With r2SCAN, we obtain for the (100) surface of Y3Ni13Ru2 (Cmmm) a surface energy of 2.1 J/m^2. With r2SCAN, we obtain for a (101)-oriented marcasite-type ruthenium diantimonide surface a surface energy of 1.1 J/m^2. With r2SCAN, we obtain for a (100)-oriented orthorhombic Ba₁₆Pt₈O₂₃Se surface (Amm2) a surface energy of 0.5 J/m^2. With r2SCAN, we obtain for a (111)-oriented orthorhombic ZrAlSi surface (Cmcm) a surface energy of 1.4 J/m^2. With r2SCAN, we obtain for a (311)-oriented orthorhombic ScPd₇ surface (Cmmm) a surface energy of 1.8 J/m^2. With r2SCAN, we obtain for a (0001)-oriented trigonal Ti₂Pb₂N surface (P-3m1) a surface energy of 0.1 J/m^2. With r²SCAN+rVV10, we obtain for the (111) surface of Li12InAl3Sb8 (P-4) (remark: may be polar) a surface energy of 0.6 J/m^2. With r2SCAN, we obtain for a (010)-oriented monoclinic Ba₄WO₇ surface (P2₁/c) (remark: perhaps lowered by a distortion) a surface energy of 0.6 J/m^2. With r2SCAN, we obtain for a (130)-oriented orthorhombic Ta₃NbNi₂ surface (Cmmm) (non-spin-polarized) a surface energy of 2.8 J/m^2. With r2SCAN, we obtain for a (110)-oriented beta-strontium orthosilicate surface (P2₁/c) a surface energy of 1.0 J/m^2. Calculations on a (110)-oriented tetragonal MgCuAs surface (P4/nmm) with r2SCAN yield a surface energy of 0.7 J/m^2. With r²SCAN+rVV10, we obtain for the (102) surface of Na3LiBa4Te4F4 (P-42m) a surface energy of 0.6 J/m^2. Calculations on a (10-10)-oriented hexagonal Hf₂Bi surface (P6₃/mmc) with PBEsol yield a surface energy of 1.2 J/m^2. With r²SCAN+D4, we obtain for a (001) slab of monoclinic LiZnSiO₃(OH) (P2₁) a surface energy of 0.5 J/m^2. With r2SCAN, we obtain for the (100) surface of Sc7Ga(AsO4)8 (I-42m) a surface energy of 0.9 J/m^2. Calculations on a (10-11)-oriented hexagonal Cs₂Au surface (P6₃/mmc) with r²SCAN+rVV10 (remark: perhaps lowered by a distortion) yield a surface energy of 0.1 J/m^2.